Computed values

- BaNiGe (space group Pnma), In(Ge) defect, 1 of 8 replaced: hybrid DFT (HSE06) energy of substitution 0.92 eV
- ScZr3O (space group Pm-3m), Ti(Sc) defect, 1 of 8 replaced: DFT (r2SCAN) D(E) averaged from about 0.4 eV below to about 0.4 eV above E_F 0.878 states/eV per atom
- Ba4BiP (space group P4/mmm), Bi(Ba)^{0} defect, supercell size: 24 atoms, reference: pure elements: DFT (PBEsol) ΔE_f 0.29 eV
- Au4Ag5InSn2 (space group P3m1), Ga(Sn) defect (site 1 of 2), 1 of 8 replaced: r2SCAN+SOC D(E) averaged from about 0.4 eV below to about 0.4 eV above E_F 0.296 states/eV per atom
- BeTl2SiTe4 (space group I-42m), (100) surface, 4.2-Å-thick slab: HISS+SOC electron affinity (EA) 4.94 eV
- HfTa2AlC2 (space group P63/mmc), Ti(Hf) defect, x_Ti = 12.5%: r2SCAN+SOC D(E) averaged from about 0.4 eV below to about 0.4 eV above E_F 0.265 states/eV per atom
- Y4TaN5 (space group I4), (110) surface, 10.5-Å-thick slab: DFT (PBEsol) surface formation energy 1.89 J m⁻²
- TaMoReS6, V(S)^{0} defect (next to 1 Re and 2 Ta) in a sheet, 27-atom simulation cell: vdW-DF3-opt1 electron affinity (EA) 4.82 eV
- Hf2Ti4In3 (space group C2/m): DFT (r2SCAN) D(E) averaged from about 0.2 eV below to about 0.2 eV above E_F 0.751 states/eV per atom
- Cs2K2Ta3BiO12 (space group Fmmm): DFT (r2SCAN) formation energy from the elements -2.38 eV/atom
- SrZnC2N4 (space group P21/m), V(Zn)^{0} defect, 32-atom simulation cell: DD-r2SCANH computed widest band gap in the vicinity of the Fermi level 3.349 eV, total magnetic moment per cell 1.999 μ_B, maximum spin magnetic moment on a single atom 0.319 μ_B
- Y2RhZn6 (space group P-3m1), (11-20) surface, 8.4-Å-thick slab: hybrid DFT (HSE06) D(E) averaged from about 0.2 eV below to about 0.2 eV above E_F 0.480 states/eV per atom
- NaAsS2 (space group C2/c), (001) surface, 13.7-Å-thick slab: DFT-LDA (remark: doubtful: it includes the strain energy of another functional's geometry) surface formation energy 0.33 J m⁻²
- Sc6FeCoAg4 (space group Amm2): DFT (r2SCAN) D_calc 6.199 g/cm^3, average nearest-neighbor distance 2.767 Å, length of lattice vector a 6.820 Å, lattice constant b 4.636 Å, c-axis length 13.83 Å, mean nearest-neighbour (NN) distance of cobalt for a coordination number of 8 2.761 Å
- Cs2CuAuBr6 (space group I4/mmm): PET-OMAD-S+D3(BJ) (machine-learned potential) (remark: without LO-TO splitting) ω_max(Γ) 292 cm-1
- Sc3Ir2Cu (space group Cmmm): DFT (PBEsol) (remark: without LO-TO splitting) ω_max(Γ) 277 cm-1
- Ti6CSb2 (space group Fm-3m), (101) surface, 19.1 Å film: HISS (remark: doubtful: it includes the strain energy of another functional's geometry) surface formation energy 1.43 J m⁻²
- Ba4SrGaAl5 (space group P-6m2): r2SCAN+D4 D(E) averaged from about 0.4 eV below to about 0.4 eV above E_F 0.654 states/eV per atom
- SnGeSe2S2 (space group P1): r2SCAN+D3(BJ) m_h* (harmonic average over directions) 0.572 m₀, E_mix (ref. GeSeS and SnSeS, both Pc) 0.907 meV/atom
- Zr3CuAl3Ge2 (space group P-62m): DFT (r2SCAN) D(E) averaged from about 0.4 eV below to about 0.4 eV above E_F 0.331 states/eV per atom
- RbBe4As2P (space group C2/m): HLE17 (remark: doubtful: the result may owe much to the strain of another method's geometry) computed energy gap 0.34 eV
- MgScZr2C (space group P4/mmm), In(Mg) defect, 1 of 8 replaced: hybrid DFT (HSE06) energy of substitution -1.66 eV
- YScGa (space group P4/nmm), Ga(Y)^{0} defect, supercell size: 24 atoms, reference: pure elements: DFT-LDA (remark: doubtful: it includes the strain energy of another functional's geometry) ΔE_f 1.19 eV
- Rb2NbCl6 (space group Fm-3m), Bi(Nb) defect, 1 of 4 replaced: DFT (r2SCAN) energy of substitution 1.36 eV